We ran rev-vdW-DF2//r2SCAN+rVV10 on the reaction Ge2H6(g) → GeH3* + GeH3* (dissociative adsorption; GeH3 goes to the Ge atom and GeH3 to the Sn atom) at neighbouring atoms of two dimers in one row (bare Ge and bare Sn) on otherwise hydrogen-covered germanium (001)-(2×1) surface (2.56 nm² cell) (remark: r2SCAN+rVV10 missed its lab check on barriers; a lower path may exist) and found that its transition-state energy relative to the adsorbed state is 0.82 eV, its transition-state energy relative to the separated reactants is 0.35 eV, its E_a,rev is 2.00 eV and its overall energy barrier (largest rise from any state to a later one) is 0.82 eV. When N migration by the interstitial mechanism in Mo3Si (space group Pm-3n) (under 1 bar each of NH3 and H2, as if the solution stayed dilute and no compound formed) is calculated with r2SCAN + harmonic transition-state theory (remark: not checked against measurements), the log10 permeability in atoms/(m·s) at 100 °C is -27.0, the log10 permeability in atoms/(m·s) at 400 °C is -4.3 and the log10 permeability in atoms/(m·s) at 800 °C is 6.5. We ran DD-PBE0 on HSE06 geometries on the In_Hf-Al_Hf associate in monoclinic hafnium(IV) oxide (space group P21/c) (charge -1, spin 1/2, about C1 symmetry, nucleus: Hf with 7 O at 2.04 to 2.25 Å, 6.69 Å from the atom with the most spin) (remark: this charge is never the stable one; the isotropic part lacks core polarization) and found that its ¹⁷⁷Hf Fermi contact hyperfine interaction is 1.39 MHz and its axial part (A∥ − A_iso)/2 of the ¹⁷⁷Hf hyperfine tensor is 0.20 MHz. We ran rev-vdW-DF2 on H2 adsorbed on Ir(111) precovered with 7.8 Cl per nm² (1.03 nm² cell) (remark: the search may have missed a lower arrangement of the layer) and found that its net adsorbate charge (Bader partitioning of the electron density) is 0.12 e, its adsorbate-induced work function change is 0.00 eV and its ω_max of the adsorbate (harmonic) is 2349 cm-1. We ran LAK on r2SCAN geometries on an O atom (bonded to 1 Ga and 2 Zn; 3.75 Å from the defect) at interstitial H (charge +1; as a hydroxyl; nearest metals Zn at 2.4 Å, Zn at 2.5 Å, Zn at 2.5 Å, Zn at 2.6 Å and Zn at 2.6 Å) in amorphous Ga-Zn oxide (Ga:Zn = 1:5) (remark: such values missed their lab check; a learned potential made the glass) and found that its C_Q(¹⁷O) is 4.07 MHz. When a C atom (in a molecule with no bond to the surface; bonded to H, 2 C and Ru; one of 8 alike) of intact adsorbed Ru(EtCp)2 on amorphous Si3N4 with 4.3 NH2 and 4.3 NH per nm² (coverage 0.86 per nm²) is calculated with r2SCAN on r2SCAN+rVV10 geometries (remark: one small patch, and a learned potential made the glass; the surface is metastable, as it has a lower form), the Bader charge on C in the ground state is -0.23 e, the Bader charge on core-ionised C, counting the hole's positive charge is -1.24 e, the extra electrons in the adsorbate's Bader volumes with the core hole relative to the ground state (overestimate of charge transfer) is 0.06 and the initial-state C 1s CLS range over like atoms (max − min) is 0.19 eV. When a surface Si vacancy on Si-terminated MoSi2(112) (C11b phase) (top atoms shifted to the lowest form found in the cut's own cell) is calculated with RPBE + transition-state theory with r2SCAN vibrations (remark: the same calculation in r2SCAN missed its lab check on pure metals' adatoms; may depend on the cell's size; this form of the face wouldn't be stable in equilibrium; may not be converged with the cell's size), the log10 surface mass diffusivity δD [cm³/s], stoichiometric crystal, across [11-1], 100 °C is -23.3, the log10 surface mass diffusivity δD [cm³/s], stoichiometric crystal, across [11-1], 300 °C is -18.7 and the log10 surface mass diffusivity δD [cm³/s], stoichiometric crystal, across [11-1], 400 °C is -17.4. We ran DFT-r2SCAN on a Ga atom (neighbours O at 1.85, 1.85 and 1.90 Å; nearest metal Ga at 3.03 Å; 2.02 Å from the defect) with the most spin in its sphere at an O vacancy holding one H (charge 0; as H on metal; the missing O was bonded to 2 In, 1 Ga and 1 Zn; nearest metals Zn at 1.9 Å, Ga at 2.0 Å, In at 2.5 Å, In at 3.0 Å and In at 3.6 Å) in amorphous In-Ga-Zn oxide (In:Ga:Zn = 3:2:1) (remark: not checked against measurements; a learned potential made the glass; it may ionize in a larger cell; this method's Ga and In couplings were 30 to 70% too small in two measured radicals; the isotropic part lacks core polarization; this form is never the stable one in HSE06) and found that its isotropic component of the ⁶⁹Ga hyperfine coupling tensor is 2537 MHz, its ⁶⁹Ga principal hyperfine coupling (smallest in magnitude) is 2474 MHz, its intermediate-magnitude principal component of the gallium-69 hyperfine interaction is 2476 MHz and its largest-magnitude principal value of the ⁶⁹Ga hyperfine tensor is 2662 MHz.